Simulation summary

Q: What does ωB97X-D3(BJ) give for the protonolysis reaction WF4I2(g) + HI(g) → WF3I3(g) + HF(g)?
A: The W-F distance (reacting bond in the first reactant) is 1.84 Å, the W-F Mayer bond order (reacting bond in the first reactant) is 1.08, the Hirshfeld charge on the W in the first reactant is 0.73 e, the H-I distance (reacting bond in the second reactant) is 1.61 Å and the H-I Mayer bond order (reacting bond in the second reactant) is 0.99.

Task: estimate the r2SCAN-D4/SMD//B3LYP-D4 result for the Si–H oxidation reaction of SiH3-H with the ClO⁻ ion in aqueous solution (3 more waters included explicitly, 1 mol dm⁻³ etchant, oxidation proceeds stepwise) (remark: this method missed its lab check; only the oxidant's O transfer was searched, and its Cl transfer may be much faster).
Answer: Gibbs energy barrier at 25 °C (largest rise from the reactants or any minimum reached first) 58.7 kJ/mol and log10 of the Eyring rate per bond in s⁻¹ (25 °C, 1 mol/L of etchant) 2.5

Task: estimate the optB86b-vdW on r2SCAN geometries result for vacancy-assisted Pd migration in Ru2Al3 (space group I4/mmm) (Ru-substitutional, in a pair with V_Ru, rich limits at Δμi = 0 or zero vacancy formation energy, whichever is reached first, without other compounds) (remark: the same calculation in r2SCAN missed its lab check; an upper bound; diffusion in real samples may be far faster).
Answer: activation energy of diffusion with equilibrium vacancies (Ru-rich) 5.40 eV and activation energy of diffusion with equilibrium vacancies (Al-rich) 3.73 eV

Task: estimate the r2SCAN+rVV10 on rev-vdW-DF2 geometries result for an ordered monolayer of the phosphonic acid C12H27O3P (R-PO(OH)2 → RPO3* + H2, R = dodecyl) on unmodified platinum (111) (1-molecule cell, 3.75 molecules/nm²) (remark: this kind of calculation missed its lab check; such changes were mostly too negative).
Answer: change in work function on coating -1.32 eV

Task: estimate the r2SCAN on HSE06 geometries result for a F–Ge defect pair (F_O–Ge_La) in hexagonal La2O3 (charge -1, spin 1/2, on the O site with 4 La at a mean 2.39 Å, about C1 symmetry, nucleus: La with 7 O at 2.35 to 2.81 Å, 3.9 Å from the atom with the most spin) (remark: this charge is never the stable one; the isotropic part lacks core polarization).
Answer: isotropic ¹³⁹La hyperfine coupling a 18.7 MHz and axial ¹³⁹La hyperfine coupling b (A∥ = a + 2b) 2.03 MHz

Task: estimate the result of a mean-field microkinetic model on RPBE//rev-vdW-DF2 (worse than guessing on published processes) for the W(CO)6/CH3CH(CH3)OH thermal ALD process for W on W(110) (doses: 10 Pa for 2 s then 100 Pa for 10 s, with 5 s purges) (remark: this model missed its lab check; the model has no sink for the precursor's carbon, so any that stays limits growth; no growth of W, with solid WC favoured; that may be false, as this functional puts deposition too far uphill).
Answer: net W growth per cycle (100 °C) 0.00 atoms/nm², net W growth per cycle (200 °C) 0.00 atoms/nm², net W growth per cycle (300 °C) 0.00 atoms/nm² and net W growth per cycle (400 °C) 0.00 atoms/nm²

Task: estimate the HSE06 result for a Mn atom occupying a Ti lattice site in tetragonal PbTiO3 (remark: less sure for a partly filled d or f shell; a charge may not be stable; the host's gap is unsure; this method missed its lab check).
Answer: transition level above valence band (-2/-3) 2.91 eV and transition level below conduction band (-2/-3) 0.21 eV

Q: What does HSE06 on r2SCAN geometries give for a Zn atom (bonded to 4 O; 3.17 Å from the defect) at an O vacancy (charge 0; the missing O was bonded to 2 In and 2 Zn; nearest metals In at 1.6 Å, In at 1.8 Å, Zn at 2.3 Å, Zn at 2.5 Å and Zn at 3.2 Å) in amorphous In-Ga-Zn oxide (In:Ga:Zn = 3:1:1) (remark: such values missed their lab check; a learned potential made the glass; includes a lasting rearrangement of the glass)?
A: The quadrupole coupling C_Q of ⁶⁷Zn is 18.3 MHz.

Task: estimate the HSE06 on r2SCAN geometries result for an O atom (bonded to 4 In at 2.15 to 2.28 Å) in amorphous InGaZnO_x (In/Ga/Zn molar ratio 4/1/1) (quenched structure 5, no defects) (remark: such values missed their lab check; a learned potential made the glass).
Answer: quadrupole coupling C_Q of ¹⁷O 2.20 MHz

Q: What does LC-ωPBE-D3(BJ)/SMD//B3LYP-D4 give for aqueous-phase scission of the indium–nitrogen bond in InCl2(H2O)-NHIn(OH)2(H2O) (a molecular model for InN) by HF (3 added explicit waters, c(etchant) = 1 mol/L, via initial addition of the new group to the metal) (remark: this method missed its lab check; the change with temperature is unreliable; the metal has fewer neighbors than in many solids, so may react far more easily than its film; the metal may hold too few waters; ωB97M-V's barriers on metals are below measured ones; forms with a further bridge, which can be much lower, were left out)?
A: The log10 of the Eyring rate per bond in s⁻¹ (80 °C, 1 mol/L of etchant) is 4.1.

Q: What does HSE06 give for a Sc–vacancy defect pair (Sc_Ga–V_N) in wurtzite GaN (space group P63mc) (charge +2, spin 1/2, about Cs symmetry, nucleus: Ga with 4 N at 1.93 to 2.04 Å, 5.13 Å from the atom with the most spin) (remark: rough, as it's sensitive to the k-mesh; the isotropic part lacks core polarization)?
A: The principal ⁶⁹Ga hyperfine value (smallest in size) is 16.4 MHz, the principal ⁶⁹Ga hyperfine value (middle in size) is 16.5 MHz and the principal ⁶⁹Ga hyperfine value (largest in size) is 21.0 MHz.

Q: What does rev-vdW-DF2//r2SCAN+rVV10 give for the reaction Si2H6(g) → SiH3* + SiH3* (dissociative adsorption; SiH3 goes to the N atom and SiH3 to the Al atom) at two bonded surface atoms (bare Al and bare N) on bare AlN(10-10) (1.23 nm² supercell) (remark: r2SCAN+rVV10 missed its lab check on barriers; a higher saddle may lie on the way; other bonds change too)?
A: The activation barrier (from the start of the path) is 0.10 eV, the transition-state energy (relative to the separated reactants) is -1.93 eV and the reverse barrier is 0.70 eV.